Calculated properties

optB88-vdW//rev-vdW-DF2 gives the reaction CCHCHCHCCHO* → CCCHCHCCHO* + H* on Mo(111) (remark: the same calculation in rev-vdW-DF2 missed its lab check) an activation barrier from the adsorbed reactant of 0.33 eV. optB88-vdW//rev-vdW-DF2 gives the elementary step *SiOC(CH₃)(CHC(CH₃)(O)) → *acac + *Si over Ru(101̄1) (acac: acetylacetonate) (remark: the same calculation in rev-vdW-DF2 missed its lab check) an activation barrier from the adsorbed reactant of 0.97 eV. optB88-vdW//rev-vdW-DF2 predicts that the reaction Rh(EtCp)(chd)* → Rh(chd)* + (EtCp)* on Rh(211) (chd: 1,3-cyclohexadiene) (remark: the same calculation in rev-vdW-DF2 missed its lab check; DFT didn't follow the whole path; the saddle is mainly another motion than the bond's breaking) has an activation barrier from the adsorbed reactant of 0.09 eV and an energy of the transition state relative to the gas-phase reactant of -3.47 eV. optB88-vdW//rev-vdW-DF2 gives SiHF(a) → SiH(a) + F(a) on the Si-terminated (111) face of TiSi₂, Strukturbericht C54 (remark: the same calculation in rev-vdW-DF2 missed its lab check; the surface itself rearranges) an activation barrier from the adsorbed reactant of 0.80 eV. rev-vdW-DF2 predicts that decomposition of adsorbed CCO to adsorbed CO and adsorbed atomic carbon on the Ir(111) surface (remark: this method missed its lab check) has an activation barrier from the adsorbed reactant of 0.49 eV.